hybrid DFT (HSE06) run on CaYPd6 (P4/mmm), neutral Y-on-Pd antisite (next to 4 Ca and 8 Pd), 32-atom cell, from the pure elements (remark: doubtful: it includes the strain energy of another functional's geometry) finished: formation enthalpy = -0.7 eV
hybrid DFT (HSE06) run on trigonal Ni3PtRu3Ge4 (P3m1, no. 156), neutral Ni-site vacancy (VNi) (site 3 of 3), 33-atom cell, chemical potentials of the pure elements (remark: doubtful: it includes the strain energy of another functional's geometry) finished: formation enthalpy = 0.4 eV
r2SCAN+SOC run on trigonal VTa5C3 (P3m1, no. 156), neutral Ta-site vacancy (v_Ta) (site 2 of 5), 36-atom cell, chemical potentials of the pure elements (remark: doubtful: it includes the strain energy of another functional's geometry) finished: formation enthalpy = 5.3 eV
hybrid DFT (HSE06) run on cubic BiInMg (F-43m, no. 216), neutral Bi interstitial (Bi_i), 24-atom cell, chemical potentials of the pure elements (remark: doubtful: it includes the strain energy of another functional's geometry) finished: formation enthalpy = 1.5 eV
DFT (r2SCAN) run on monoclinic Ga4NP2As (Pm, no. 6), neutral As antisite on the P site (AsP) (site 2 of 2), 32-atom cell, chemical potentials of the pure elements finished: formation enthalpy = 0.3 eV
AM05 run on triclinic CrBaP2O7 (P-1, no. 2), neutral Ba interstitial (Ba_i), 44-atom cell, chemical potentials of the pure elements (remark: doubtful: it includes the strain energy of another functional's geometry) finished: formation enthalpy = 2.0 eV
mBEEF run on monoclinic HfSc2MgN4 (P2/m, no. 10), neutral Hf-site vacancy (VHf), 32-atom cell, chemical potentials of the pure elements (remark: doubtful: it includes the strain energy of another functional's geometry) finished: formation enthalpy = 11.4 eV
DFT-PBEsol run on tetragonal Pt6HfSc (P4/mmm, no. 123), neutral interstitial H (H_i), 32-atom cell, chemical potentials of the pure elements finished: formation enthalpy = 0.3 eV
BEEF-vdW run on orthorhombic Ag2CaSr (Pmma, no. 51), neutral Ag-site vacancy (VAg) (next to 2 Ag, 6 Ca and 1 Sr), 32-atom cell, chemical potentials of the pure elements (remark: doubtful: it includes the strain energy of another functional's geometry) finished: formation enthalpy = 0.8 eV
DFT (r2SCAN) run on cubic Pt2YMg (Fm-3m, no. 225), neutral Pt-site vacancy (VPt), 32-atom cell, chemical potentials of the pure elements (remark: doubtful) finished: formation enthalpy = 1.4 eV
hybrid DFT (HSE06) run on cubic MoWTa2 (Fm-3m, no. 225), neutral W-site vacancy (VW), 32-atom cell, chemical potentials of the pure elements (remark: doubtful: it includes the strain energy of another functional's geometry) finished: formation enthalpy = 3.4 eV
DFT (r2SCAN) run on orthorhombic SnTi2Ba3O9 (Cmm2, no. 35), neutral Ti-site vacancy (VTi), 30-atom cell, chemical potentials of the pure elements finished: formation enthalpy = 15.8 eV
DFT-PBEsol run on tetragonal Ga4Pt3RuY2 (P-4m2, no. 115), neutral Y interstitial (Y_i), 30-atom cell, chemical potentials of the pure elements finished: formation enthalpy = 2.5 eV
DFT (r2SCAN) run on SrNi2Sb2 (P4/nmm), neutral Ni vacancy (5-fold site), 30-atom cell, from the pure elements finished: formation enthalpy = 0.3 eV
DFT-PBEsol run on H4FeO2Br2 (C2/m), neutral O vacancy, 36-atom cell, from the pure elements finished: formation enthalpy = 3.4 eV
SevenNet-l3i5 (machine-learned potential) run on monoclinic SnPb3S3Se (Cm, no. 8), neutral Se antisite on the Sn site (SeSn) (next to 3 S and 3 Se), 48-atom cell, chemical potentials of the pure elements finished: formation enthalpy = 1.2 eV
DFT-PBEsol run on tetragonal BiCu2Sc2 (P4/mbm, no. 127), neutral Sc-site vacancy (VSc), 30-atom cell, chemical potentials of the pure elements finished: formation enthalpy = 2.9 eV
hybrid DFT (HSE06) run on monoclinic SnSi3 (Cm, no. 8), neutral interstitial Cu (Cu_i), Sn-rich environment, 40 atoms per supercell (remark: doubtful: it includes the strain energy of another functional's geometry) finished: formation enthalpy = 1.4 eV
hybrid DFT (HSE06) run on tetragonal Al2AgTi (P4mm, no. 99), neutral Ag-site vacancy (VAg), 32-atom cell, chemical potentials of the pure elements (remark: doubtful: it includes the strain energy of another functional's geometry) finished: formation enthalpy = 1.0 eV
r2SCAN+D3(BJ) run on AgVF6 (P42/mcm), neutral F vacancy (site 2 of 2), 32-atom cell, from the pure elements (remark: doubtful: it includes the strain energy of another functional's geometry) finished: formation enthalpy = 2.8 eV
SCAN+rVV10 run on TiSn2TaSe8 (C2/m), neutral Sn-on-Se antisite (site 3 of 4), 24-atom cell, from the pure elements (remark: doubtful: it includes the strain energy of another functional's geometry) finished: formation enthalpy = 1.4 eV
hybrid DFT (HSE06) run on CeO (Fm-3m), neutral H interstitial, 32-atom cell, Ce-rich (remark: doubtful: it includes the strain energy of another functional's geometry) finished: formation enthalpy = 0.5 eV
DFT (r2SCAN) run on tetragonal ZnNi3Ca2Si4 (P-4m2, no. 115), neutral Si-site vacancy (VSi) (site 1 of 3), 30-atom cell, chemical potentials of the pure elements finished: formation enthalpy = 2.1 eV
MACE-MPA-0+D3(BJ) (machine-learned potential) run on AgSe2O5 (P-1), neutral O vacancy (site 5 of 5), 32-atom cell, from the pure elements (remark: doubtful: it relaxed to a cell whose proportions differ from the given one's by over 8%) finished: formation enthalpy = 1.6 eV
SOGGA11 run on RbAg3Br6 (P1), neutral Br vacancy (site 1 of 6), 30-atom cell, from the pure elements (remark: doubtful: it includes the strain energy of another functional's geometry) finished: formation enthalpy = -0.3 eV
DFT-PBEsol run on monoclinic BiTi3 (C2, no. 5), neutral Ti interstitial (Ti_i), Ti-rich environment, 32 atoms per supercell finished: formation enthalpy = 1.4 eV
DFT (LDA) run on NiSb2 (Pa-3), neutral Sb vacancy, 24-atom cell, Ni-rich (remark: doubtful: it includes the strain energy of another functional's geometry) finished: formation enthalpy = 2.4 eV
SevenNet-0 (machine-learned potential) run on monoclinic InBiNa2Se4 (P2/m, no. 10), neutral Na-site vacancy (VNa) (site 2 of 2), 32-atom cell, chemical potentials of the pure elements finished: formation enthalpy = 2.0 eV
DFT (r2SCAN) run on VWRu6 (P-6m2), neutral Ru vacancy (site 1 of 2), 24-atom cell, from the pure elements finished: formation enthalpy = 2.3 eV
PET-OMat-S (machine-learned potential) run on trigonal Zn3Cd2MgS6 (P3m1, no. 156), neutral Mg antisite on the Zn site (MgZn) (site 2 of 3), 48-atom cell, chemical potentials of the pure elements finished: formation enthalpy = -1.2 eV
hybrid DFT (HSE06) run on orthorhombic ZrSb (Cmcm, no. 63), neutral interstitial H (H_i), Sb-rich environment, 36 atoms per supercell (remark: doubtful: it includes the strain energy of another functional's geometry) finished: formation enthalpy = -1.1 eV
DFT-PBEsol run on LaRhGa5 (P4/mmm), neutral B interstitial, 28-atom cell, from the pure elements finished: formation enthalpy = 0.8 eV